Holes in Cu2ZnSnTe2Se2 [Fmm2] was studied in r2SCAN with spin–orbit coupling (remark: The undoped crystal's own electrons and holes change the coefficient by 10 μV/K or more up to 10²⁰ per cm³ at 300 K, up to 10²⁰ at 600 K and up to 10²¹ at 900 K, and the second set's often at heavier doping and lower temperature too. Those values hang on the overlap, and on giving electrons and holes the same relaxation time. r2SCAN can close a real gap. HSE06 gives these bands a gap of 0.19 eV), where its thermoelectric power (TEP) at 900 K with doping of 1e+18 per cubic centimetre equals 8 μV K⁻¹, its thermoelectric power (TEP) at 900 K with doping of 1e+19 per cubic centimetre equals 13 μV K⁻¹, its thermoelectric power (TEP) at 900 K with doping of 1e+20 per cubic centimetre equals 53 μV K⁻¹ and its thermoelectric power (TEP) at 900 K with doping of 1e+21 per cubic centimetre equals 116 μV K⁻¹.

Electron carriers in S1 Se2 Y2 [#63] was studied in HSE06 with spin–orbit coupling, where its thermoelectric power (TEP) at 900 K with doping of 1e+18 per cubic centimetre equals -563 μV K⁻¹, its thermoelectric power (TEP) at 900 K with doping of 1e+19 per cubic centimetre equals -367 μV K⁻¹ and its thermoelectric power (TEP) at 900 K with doping of 1e+20 per cubic centimetre equals -181 μV K⁻¹.

Within r2SCAN with spin–orbit coupling, free holes in double perovskite Sr2InTaO6 is found to have a thermoelectric power (TEP) at 900 K with doping of 1e+18 per cubic centimetre of 881 μV K⁻¹, a thermoelectric power (TEP) at 900 K with doping of 1e+19 per cubic centimetre of 683 μV K⁻¹, a thermoelectric power (TEP) at 900 K with doping of 1e+20 per cubic centimetre of 485 μV K⁻¹ and a thermoelectric power (TEP) at 900 K with doping of 1e+21 per cubic centimetre of 288 μV K⁻¹.

Electron carriers in sodalite-type Ca4Al6O12S [#217] was studied in r2SCAN with spin–orbit coupling, where its thermoelectric power (TEP) at 900 K with doping of 1e+18 per cubic centimetre equals -532 μV K⁻¹, its thermoelectric power (TEP) at 900 K with doping of 1e+19 per cubic centimetre equals -336 μV K⁻¹ and its thermoelectric power (TEP) at 900 K with doping of 1e+20 per cubic centimetre equals -154 μV K⁻¹.

Within r2SCAN with spin–orbit coupling, electron carriers in F6 Pb1 Pt1 [#166] is found to have a thermoelectric power (TEP) at 900 K with doping of 1e+18 per cubic centimetre of -634 μV K⁻¹, a thermoelectric power (TEP) at 900 K with doping of 1e+19 per cubic centimetre of -437 μV K⁻¹, a thermoelectric power (TEP) at 900 K with doping of 1e+20 per cubic centimetre of -252 μV K⁻¹ and a thermoelectric power (TEP) at 900 K with doping of 1e+21 per cubic centimetre of -126 μV K⁻¹.

Within HSE06 with spin–orbit coupling, electron carriers in lithium cadmium borate (LiCdBO3) [#174] is found to have a thermoelectric power (TEP) at 900 K with doping of 1e+18 per cubic centimetre of -546 μV K⁻¹, a thermoelectric power (TEP) at 900 K with doping of 1e+19 per cubic centimetre of -349 μV K⁻¹ and a thermoelectric power (TEP) at 900 K with doping of 1e+20 per cubic centimetre of -165 μV K⁻¹.

Within r2SCAN with spin–orbit coupling, electron carriers in Ca1 F6 Pd2 [#15] (remark: The undoped crystal's own electrons and holes change the coefficient by 10 μV/K or more up to 10¹⁸ per cm³ at 600 K and up to 10¹⁹ at 900 K, and the second set's often at heavier doping and lower temperature too. Those values, of which some even have their sign reversed, hang on the gap, and on giving electrons and holes the same relaxation time. r2SCAN usually makes a gap too narrow. HSE06 gives these bands a gap of 2.71 eV) is found to have a thermoelectric power (TEP) at 900 K with doping of 1e+18 per cubic centimetre of 11 μV K⁻¹, a thermoelectric power (TEP) at 900 K with doping of 1e+19 per cubic centimetre of -494 μV K⁻¹, a thermoelectric power (TEP) at 900 K with doping of 1e+20 per cubic centimetre of -414 μV K⁻¹ and a thermoelectric power (TEP) at 900 K with doping of 1e+21 per cubic centimetre of -218 μV K⁻¹.

Free holes in Ca2 P3 Zn2 [#12] was studied in HSE06 with spin–orbit coupling, where its thermoelectric power (TEP) at 900 K with doping of 1e+18 per cubic centimetre equals 512 μV K⁻¹, its thermoelectric power (TEP) at 900 K with doping of 1e+19 per cubic centimetre equals 401 μV K⁻¹, its thermoelectric power (TEP) at 900 K with doping of 1e+20 per cubic centimetre equals 206 μV K⁻¹ and its thermoelectric power (TEP) at 900 K with doping of 1e+21 per cubic centimetre equals 41 μV K⁻¹.

Within r2SCAN with spin–orbit coupling, free holes in K3 Lu1 O8 V2 [#164] (remark: The holes are so heavy that they may hop rather than move in bands, which the calculation assumes) is found to have a thermoelectric power (TEP) at 900 K with doping of 1e+18 per cubic centimetre of 914 μV K⁻¹, a thermoelectric power (TEP) at 900 K with doping of 1e+19 per cubic centimetre of 716 μV K⁻¹, a thermoelectric power (TEP) at 900 K with doping of 1e+20 per cubic centimetre of 517 μV K⁻¹ and a thermoelectric power (TEP) at 900 K with doping of 1e+21 per cubic centimetre of 321 μV K⁻¹.

Within HSE06 with spin–orbit coupling, electrons in SrZnTeO5 [C2/c] is found to have a thermoelectric power (TEP) at 900 K with doping of 1e+18 per cubic centimetre of -511 μV K⁻¹, a thermoelectric power (TEP) at 900 K with doping of 1e+19 per cubic centimetre of -315 μV K⁻¹ and a thermoelectric power (TEP) at 900 K with doping of 1e+20 per cubic centimetre of -138 μV K⁻¹.

Electron carriers in La2 S1 Te2 [#36] was studied in r2SCAN with spin–orbit coupling, where its thermoelectric power (TEP) at 900 K with doping of 1e+18 per cubic centimetre equals -586 μV K⁻¹, its thermoelectric power (TEP) at 900 K with doping of 1e+19 per cubic centimetre equals -389 μV K⁻¹, its thermoelectric power (TEP) at 900 K with doping of 1e+20 per cubic centimetre equals -201 μV K⁻¹ and its thermoelectric power (TEP) at 900 K with doping of 1e+21 per cubic centimetre equals -63 μV K⁻¹.

Within HSE06 with spin–orbit coupling, electron carriers in alpha-quartz-type beryllium difluoride is found to have a thermoelectric power (TEP) at 900 K with doping of 1e+18 per cubic centimetre of -580 μV K⁻¹, a thermoelectric power (TEP) at 900 K with doping of 1e+19 per cubic centimetre of -383 μV K⁻¹ and a thermoelectric power (TEP) at 900 K with doping of 1e+20 per cubic centimetre of -194 μV K⁻¹.

Within r2SCAN with spin–orbit coupling, free holes in double perovskite Ba2MgUO6 (remark: The holes are so heavy that they may hop rather than move in bands, which the calculation assumes) is found to have a thermoelectric power (TEP) at 900 K with doping of 1e+18 per cubic centimetre of 856 μV K⁻¹, a thermoelectric power (TEP) at 900 K with doping of 1e+19 per cubic centimetre of 658 μV K⁻¹, a thermoelectric power (TEP) at 900 K with doping of 1e+20 per cubic centimetre of 459 μV K⁻¹ and a thermoelectric power (TEP) at 900 K with doping of 1e+21 per cubic centimetre of 258 μV K⁻¹.

Free holes in Bi2 Cu2 O2 Se1 Te1 [#99] was studied in r2SCAN with spin–orbit coupling (remark: The undoped crystal's own electrons and holes change the coefficient by 10 μV/K or more up to 10²⁰ per cm³ at 300 K, up to 10²⁰ at 600 K and up to 10²¹ at 900 K, and the second set's often at heavier doping and lower temperature too. Those values, of which some even have their sign reversed, hang on the gap, and on giving electrons and holes the same relaxation time. r2SCAN usually makes a gap too narrow. HSE06 gives these bands a gap of 0.25 eV), where its thermoelectric power (TEP) at 900 K with doping of 1e+18 per cubic centimetre equals -15 μV K⁻¹, its thermoelectric power (TEP) at 900 K with doping of 1e+19 per cubic centimetre equals -10 μV K⁻¹, its thermoelectric power (TEP) at 900 K with doping of 1e+20 per cubic centimetre equals 38 μV K⁻¹ and its thermoelectric power (TEP) at 900 K with doping of 1e+21 per cubic centimetre equals 126 μV K⁻¹.

Free holes in Cu1 Ga1 Ge1 S4 [#82] was studied in r2SCAN with spin–orbit coupling, where its thermoelectric power (TEP) at 900 K with doping of 1e+18 per cubic centimetre equals 837 μV K⁻¹, its thermoelectric power (TEP) at 900 K with doping of 1e+19 per cubic centimetre equals 638 μV K⁻¹, its thermoelectric power (TEP) at 900 K with doping of 1e+20 per cubic centimetre equals 440 μV K⁻¹ and its thermoelectric power (TEP) at 900 K with doping of 1e+21 per cubic centimetre equals 243 μV K⁻¹.

Holes in Zn5Te4Se [P3m1] was studied in HSE06 with spin–orbit coupling, where its thermoelectric power (TEP) at 900 K with doping of 1e+18 per cubic centimetre equals 520 μV K⁻¹, its thermoelectric power (TEP) at 900 K with doping of 1e+19 per cubic centimetre equals 328 μV K⁻¹ and its thermoelectric power (TEP) at 900 K with doping of 1e+20 per cubic centimetre equals 175 μV K⁻¹.